DFT results

Calculations on Se(Ge) (q = 0) (site 5 of 7) in Ge7S3Se2Te2 (Cm) (supercell size: 42 atoms, reference: pure elements) with r²SCAN (remark: doubtful: it includes the strain energy of another functional's geometry) yield an energy of formation of 0.64 eV.

With LDA, we obtain for BiGaSe3(110) surface (P21/m) (d_slab = 13.9 Å) a calculated lowest direct bandgap of 1.147 eV.

Calculations on Re(Co) in V3Co (Pm-3n) (site fraction 1/8) with r²SCAN yield an electronic density of states near the Fermi level (within about 0.4 eV) of 0.864 states/eV per atom.

With HISS, we obtain for Ba4CaAg (P4/mmm) a calculated E_gap of 0.00 eV.

Calculations on Mn(V) (next to 1 Al, 7 Cr and 6 V) in V6Cr5Al (C2/m) (site fraction 1/12) with HSE06 yield a substitutional energy of 1.88 eV.

With MACE-MPA-0 (machine-learned potential), we obtain for V(O) (q = 0) (next to 1 Cu and 3 Ga) in CuInGa4O8 (F-43m) (supercell size: 28 atoms, reference: pure elements) an energy of formation of 4.36 eV.

Calculations on the (110) surface of LaZn4 (Cmcm) (15.9 Å film) with HISS yield a workfunction of 3.55 eV.

Calculations on the (010) surface of BaCaSn (Pnma) (7.9 Å film) with HISS yield an ionization energy of 3.28 eV.

Calculations on a film with its surfaces parallel to the (001) planes of Ba4PbAt4 (≈11-Å-thick layer with the outermost At substituted by I, indices in the ordered crystal's lattice basis) with WC yield an EA of 2.60 eV.

Calculations on Sm6O6TeS2 (P-31m) with SevenNet-0 (machine-learned potential) yield a θD from elastic constants of 323.5 K.

Calculations on Rh3Si (I4/mcm) with r2SCAN+SOC yield an E_form of -0.51 eV atom⁻¹.

Calculations on Nb substituting for Ta in K2TaRuO6 (Fm-3m) (1 in 4) with TM (remark: not the ground state; doubtful: it includes the strain energy of another functional's geometry) yield a substitutional energy of 0.38 eV.